Simulation summary

When Zn2InAl2 in I4/mmm is calculated with r2SCAN, the near-Fermi-level density of states (DOS, window half-width ≈ 0.2 eV) is 0.240 states/eV per atom.
We ran rev-vdW-DF2 on the (010) facet of Ti3Sn in Cmcm (15.6 Å slab) and found that its near-Fermi-level density of states (DOS, window half-width ≈ 0.2 eV) is 1.223 states/eV per atom.
When P at the Sb position (site 3 of 4) in GaAl4AsSb4 in R3m (1 out of 28) is calculated with HISS+SOC, the calculated maximum bandgap in the neighbourhood of the Fermi energy is 0.562 eV and the calculated energy separation between the highest filled and lowest empty states is 0.562 eV.
We ran BEEF-vdW on PdAu2Cu2Zn2 in C2/m and found that its near-Fermi-level density of states (DOS, window half-width ≈ 0.4 eV) is 0.299 states/eV per atom.
When the (110) facet of NiFe in I41/amd (9.9 Å slab) is calculated with PBEsol, the surface formation energy is 2.70 J m-2.
We ran HSE06 on the (010) surface of Mo2AsS2 in P21/m (9.5 Å film) (remark: doubtful: it includes the strain energy of another functional's geometry) and found that its surface formation energy is 1.23 J m-2.
We ran r2SCAN on a neutral Ti vacancy defect in TiRhCu in I4mm (27-atom simulation cell, with respect to the elemental phases) and found that its E_f is 3.64 eV.
When As at the P position in SrGaP in Pnma (1 out of 8) is calculated with PBEsol, the calculated energy separation between the highest filled and lowest empty states is 0.000 eV.
We ran r2SCAN on Ti6Sn2O in P-3m1 and found that its near-Fermi-level density of states (DOS, window half-width ≈ 0.2 eV) is 0.847 states/eV per atom.
When YCo2P2 in P-3m1 is calculated with r2SCAN, the lattice constant a is 3.715 angstrom and the length of lattice vector c is 6.357 angstrom.
When a neutral K vacancy in KAgSe in P4/nmm (24-atom cell, from the pure elements) is calculated with HSE06 (remark: doubtful: it includes the strain energy of another functional's geometry), the E_f is 2.57 eV.
When Au2Cu3 in I4/mmm is calculated with PET-OMat-S (machine-learned potential) (remark: without LO-TO splitting), the ω_max(Γ) is 195 cm-1.